Calculated properties

Compound	Symmetry	System	Method	Remark	Result	measured
RuPdGe2Si2	#166	-	SevenNet-l3i5 (machine-learned potential)	-	elastic stiffness c11 132.4 GPa; elastic stiffness c12 143.3 GPa; elastic stiffness c13 120.2 GPa; elastic stiffness c33 127.3 GPa; elastic stiffness c44 6.65 GPa	-
CsLiCdSe2	#10	-	PET-MAD-S 1.6 (machine-learned potential)	-	configurational energy (I-4m2 ordering taken as zero) 9.273 meV per atom	-
CdMnGe	#129	-	HSEsol	-	net magnetization 0.00 μB per atom	-
chalcopyrite CuTlTe2	-	-	SevenNet-0 (machine-learned potential)	-	elastic stiffness c44 12.29 GPa; Voigt-Reuss-Hill Poisson ratio ν_VRH 0.409; polycrystalline longitudinal sound velocity 2.964 km/s; speed of sound (shear waves, polycrystal) 1.164 km/s; ΘD (elastic) 123.3 K	-
CsLaSeTe	#160	-	RPA@r2SCAN	-	E_form -1.83 eV per atom	-
Sc2CoIn8	#123	-	rVV10	-	density of states N(E) averaged over approximately EF ± 0.4 eV 0.462 states/eV per atom	-
Li4Co7O16	#4	-	PBEsol+SOC	-	maximum spin magnetic moment on a single atom 2.623 Bohr magnetons; magnitude of the largest atomic orbital magnetic moment 0.096 Bohr magnetons	-
Co3Pd2Pt3	#156	-	GGA-PBEsol	-	density 15.02 g cm⁻³; average nearest-neighbour interatomic distance 2.599 Å; cell parameter a 2.694 Å; unit-cell edge length c 17.15 Å; average first-shell bond length around the Pt site 2.679 Å	-
Co2Pt5Ni3	#12	+0.8% (001) biaxial strain	PET-OMat-S (machine-learned potential)	-	volume per atom 13.5 Å³ per atom	-
cinnabar-type HgSe	-	sheared by +1.2% between the [11-20] and [1-100] axes	rev-vdW-DF2	doubtful: two programs disagree under rev-vdW-DF2	hole effective mass mh* harmonically averaged over directions 1.550 m_e	unstrained HgSe (zinc blende, F-43m): hole mass 0.78 m_e
MgAl2SnO6	P-3m1	at 6 GPa	r2SCANh	-	calculated VBM–CBM gap 1.58 eV	-
ordered W0.75Mo0.25S2	#44	-1% (010) biaxial strain	DFT-LDA	doubtful	electron band mass 0.55 m_e	-
Rh2Pt5	#12	-	r²SCAN	-	cell parameter a 8.727 Å; lattice constant b 3.904 Å; unit-cell edge length c 6.184 Å; density 18.82 g cm⁻³; average nearest-neighbour interatomic distance 2.731 Å; lattice parameter β (conventional cell) 98.25 °	-
ordered TlBr0.8I0.2	#12	-	PET-MAD-S 1.6 (machine-learned potential)	-	volume per atom 38.3 Å³ per atom	-
RbMnSe2	#15	-	GGA-PBEsol	-	net magnetization 0.00 μB per atom	-
C10H4Cl5NO2S	#2	-3% [001] uniaxial strain, lateral dimensions fixed	rVV10	doubtful	electron band mass 3.88 m_e	-